Simulation summary

crystal, case, theory, remark, quadrupole coupling eQVzz/h of ⁷³Ge [MHz], net spin on the atom (in its Voronoi cell) [electrons]
quartz-type germania, "substitutional Mg impurity at the Ge site, charge +2, spin 2, about C1 symmetry, nucleus: Ge with 4 O at 1.72 to 1.82 Å, 3.42 Å from the atom with the most spin", r2SCAN on HSE06 geometries, "a lower, rearranged state exists; the ground state is unsure", -37.3, -0.013